Calculated properties

aqueous Si(NH<sub>2</sub>)<sub>3</sub>-NHBH<sub>2</sub> + HF + H<sub>3</sub>O⁺ reaction (Si–N cleavage, SiBN cluster model), 3 additional explicit water molecules, 1 M preassociated etchant, associative pathway / ωB97M-V/C-PCM//B3LYP-D4 (remark: this method missed its lab check) / Gibbs energy of the fourth transition state relative to the separated reactants (Si-F forms, 25 °C): -81.4 kJ/mol / Gibbs energy of the fourth intermediate relative to the separated reactants (adduct, 25 °C): -176.6 kJ/mol / Gibbs energy of the fifth transition state relative to the separated reactants (Si-N breaks and 2 H transfers, 25 °C): -46.4 kJ/mol / Gibbs energy of the product complex relative to the separated reactants (25 °C): -176.9 kJ/mol
aqueous cleavage of the Si-Si bond of Si(OSiH3)3-SiH3 (a cluster model of silicon under its native oxide) by water, associative pathway in pure water, 3 extra explicit H2O / r²SCAN-D4/SMD//B3LYP-D4 (remark: this method missed its lab check; in ωB97M-V/SMD it lies below a neighboring minimum, so is no barrier from that side) / Gibbs energy of the fourth transition state relative to the separated reactants (2 H transfers, 25 °C): 64.1 kJ/mol
aqueous cleavage of the Si-N bond of Si(NH2)2(OH)-NHSiH3 (a cluster model of silicon nitride) by H2O2 (keeping its O-O bond), 3 additional explicit water molecules, 1 M etchant, associative mechanism / ωB97M-V/SMD//B3LYP-D4 (remark: this method missed its lab check) / Gibbs energy of the fourth transition state relative to the separated reactants (Si-N breaks, 25 °C): 38.1 kJ/mol / Gibbs energy of the product complex relative to the separated reactants (25 °C): -34.2 kJ/mol
F⁻-induced Si–N bond scission in SiF<sub>3</sub>-NHSiH<sub>3</sub> (a cluster representing silicon nitride) in water, 3 additional explicit water molecules, 1 M etchant, associative mechanism / ωB97M-V/SMD//B3LYP-D4 (remark: this method missed its lab check) / Gibbs energy of the fourth transition state relative to the separated reactants (Si-N breaks, 25 °C): -35.6 kJ/mol / Gibbs energy of the product complex relative to the separated reactants (25 °C): -51.6 kJ/mol
the aqueous cleavage of the Si-N bond of Si(NH2)2F-N(SiH3)2 (a cluster model of silicon nitride) by acid hydrolysis with H3O⁺, 3 further explicit waters, etchant at 1 mol/L, associative path / ωB97M-V/SMD//B3LYP-D4 (remark: this method missed its lab check) / Gibbs energy of the fourth transition state relative to the separated reactants (Si-O forms, 25 °C): -42.4 kJ/mol / Gibbs energy of the fourth intermediate relative to the separated reactants (adduct, 25 °C): -56.2 kJ/mol / Gibbs energy of the fifth transition state relative to the separated reactants (3 H transfers, 25 °C): -11.4 kJ/mol / Gibbs energy of the fifth intermediate relative to the separated reactants (adduct, 25 °C): -62.8 kJ/mol / Gibbs energy of the sixth transition state relative to the separated reactants (Si-N breaks, 25 °C): -49.7 kJ/mol / Gibbs energy of the product complex relative to the separated reactants (25 °C): -94.8 kJ/mol
aqueous Si–N cleavage of the Si(NH<sub>2</sub>)F<sub>2</sub>-NH<sub>2</sub> cluster model of SiN_x with water as the reactant and H<sub>3</sub>PO<sub>4</sub> as the promoter, 3 additional explicit water molecules, 1 M etchant, associative mechanism / ωB97M-V/SMD//B3LYP-D4 (remark: this method missed its lab check; in ωB97M-V/SMD it lies below a neighboring minimum, so is no barrier from that side) / Gibbs energy of the fourth transition state relative to the separated reactants (H transfer, 25 °C): -84.5 kJ/mol
hydrolytic scission of the Si–Si bond of the silicon model cluster SiH<sub>2</sub>(SiH<sub>3</sub>)-SiH<sub>3</sub> in water with assistance from ethylenediamine (EDA), 3 additional explicit water molecules, 1 M etchant, associative mechanism / ωB97M-V/SMD//B3LYP-D4 (remark: this method missed its lab check) / Gibbs energy of the fourth transition state relative to the separated reactants (H transfer, 25 °C): 69.2 kJ/mol / Gibbs energy of the product complex relative to the separated reactants (25 °C): -43.7 kJ/mol
breaking of the B-N bond in a cluster model of SiBN, B(OH)<sub>2</sub>-NHSiH<sub>3</sub>, on reaction with F⁻ in the aqueous phase, 3 additional explicit water molecules, 1 M etchant, associative mechanism / DLPNO-CCSD(T)/CBS//B3LYP-D4 plus ωB97M-V/SMD solvation (remark: this method missed its lab check) / Gibbs energy of the fourth transition state relative to the separated reactants (B-N breaks, 25 °C): 71.3 kJ/mol / Gibbs energy of the product complex relative to the separated reactants (25 °C): 14.0 kJ/mol
F⁻-induced Si–N bond scission in Si(OH)<sub>3</sub>-NHSiH<sub>3</sub> (a cluster representing silicon nitride) in water, 3 additional explicit water molecules, 1 M etchant, associative mechanism / LC-ωPBE-D3(BJ)/SMD//B3LYP-D4 (remark: this method missed its lab check) / Gibbs energy of the fourth transition state relative to the separated reactants (Si-N breaks, 25 °C): 57.3 kJ/mol / Gibbs energy of the product complex relative to the separated reactants (25 °C): 6.1 kJ/mol
aqueous etch step in which water breaks the Ge-O bond of Ge(OH)<sub>3</sub>-OSi(OH)<sub>3</sub> (cluster model for SiGe oxide), associative pathway in pure water, 3 extra explicit H2O / ωB97M-V/SMD//B3LYP-D4 (remark: this method missed its lab check; the vibrations don't confirm a saddle) / Gibbs energy of the fourth transition state relative to the separated reactants (Ge-O breaks, 25 °C): 37.4 kJ/mol
Si–N bond cleavage in Si(NH<sub>2</sub>)F<sub>2</sub>-NHSiH<sub>3</sub> (silicon nitride cluster model) via acid hydrolysis with aqueous H<sub>3</sub>O⁺, 3 additional explicit water molecules, 1 M etchant, associative mechanism / r²SCAN-D4/SMD//B3LYP-D4 (remark: this method missed its lab check) / Gibbs energy of the fourth transition state relative to the separated reactants (Si-O forms, 25 °C): -18.7 kJ/mol / Gibbs energy of the fourth intermediate relative to the separated reactants (adduct, 25 °C): -51.9 kJ/mol / Gibbs energy of the fifth transition state relative to the separated reactants (Si-N breaks and H transfer, 25 °C): -14.0 kJ/mol / Gibbs energy of the product complex relative to the separated reactants (25 °C): -80.1 kJ/mol
the aqueous cleavage of the Si-N bond of SiH2(NH2)-NHSiH3 (a cluster model of hydrogen-rich nitride or polysilazane) by HF with H3O⁺, 3 further explicit waters, etchant at 1 mol/L, its parts already together, associative path / LC-ωPBE-D3(BJ)/SMD//B3LYP-D4 (remark: this method missed its lab check; in ωB97M-V/SMD it lies below a neighboring minimum, so is no barrier from that side) / Gibbs energy of the fourth transition state relative to the separated reactants (H transfer, 25 °C): -75.3 kJ/mol